According to GGA-PBEsol, the (210) surface of ScNiP [No. 62] (NSP calculation) has a surface energy of 1.57 J/m2.

According to r2SCAN meta-GGA, the (110) surface of Ta₃NbV₄O₂₀ [No. 6] has a surface energy of 0.77 J/m2.

At the r2SCAN meta-GGA level, the (101) surface of Sc16CrAl47 [I4/mmm] shows a surface energy of 1.38 J/m2.

According to r2SCAN meta-GGA, the (311) surface of Fe₃Pd [No. 225] has a surface energy of 2.19 J/m2.

At the r2SCAN meta-GGA level, the (310) surface of Cd₃O₂S [No. 36] shows a surface energy of 0.70 J/m2.

According to r2SCAN+rVV10, the (101) surface of La₂NiSb [No. 62] has a surface energy of 0.98 J/m2.

At the r2SCAN meta-GGA level, the (110) surface of Sr₃B₂S₆ [No. 15] shows a surface energy of 0.41 J/m2.

According to r2SCAN meta-GGA, the (13-1) surface of Ca7ZnV8O16 [C2/m] (remark: may be polar) has a surface energy of 1.08 J/m2.

According to r2SCAN meta-GGA, the (001) surface of Tb₅Ni₂Bi [No. 140] (NSP calculation) has a surface energy of 0.79 J/m2.

At the r2SCAN meta-GGA level, the (102) surface of tetragonal Heusler Rh₂FeSn shows a surface energy of 1.79 J/m2.

At the r2SCAN meta-GGA level, the (111) surface of Tb₂AgSi₃ [No. 69] shows a surface energy of 1.11 J/m2.

According to r2SCAN meta-GGA, the (221̄) surface of Ca₇Sc₁₆TiSe₃₂ [No. 12] has a surface energy of 0.42 J/m2.

At the r2SCAN meta-GGA level, the (101) surface of Y₁₂Bi₃NbO₂₈ [No. 12] shows a surface energy of 0.89 J/m2.

At the r2SCAN+rVV10 level, the (023) surface of CsI5 [Cmcm] shows a surface energy of 0.20 J/m2.

According to r2SCAN meta-GGA, the (310) surface of β-B₂O₃ [No. 36] has a surface energy of 0.82 J/m2. Measurements on B2O3 (phase not stated) find a mean surface energy of 0.096 J/m² (solid).

At the r2SCAN meta-GGA level, the (001) surface of Sn₁₆O₃₁S [No. 42] shows a surface energy of 1.17 J/m2.

According to r2SCAN meta-GGA, the (210) surface of Mg₇ZnSb₈F₄₀ [No. 1] has a surface energy of 0.35 J/m2.

According to GGA-PBEsol, the (0001) surface of Ti2Ni3Si [P63/mmc] (no spin) has a surface energy of 2.38 J/m2.

According to r2SCAN meta-GGA, the (10-11) surface of Sr3ZnTa2O9 [P-3m1] has a surface energy of 1.16 J/m2.

At the r2SCAN meta-GGA level, the (101) surface of Zn₈AlSi₇Sb₁₆ [No. 82] shows a surface energy of 0.64 J/m2.

At the r2SCAN+rVV10 level, the (101) surface of Al₂TeSe₄ [No. 87] shows a surface energy of 0.46 J/m2.

According to r2SCAN meta-GGA, the (101̄1) surface of ordered Zr₀.₂₅Ti₀.₇₅ [No. 194] has a surface energy of 2.07 J/m2.

According to r2SCAN meta-GGA, the (211) surface of Zr₆Cu₁₆Al₇ [No. 225] has a surface energy of 2.10 J/m2.

At the r2SCAN meta-GGA level, the (010) surface of Nb₇B₆C₃ [No. 65] shows a surface energy of 1.93 J/m2.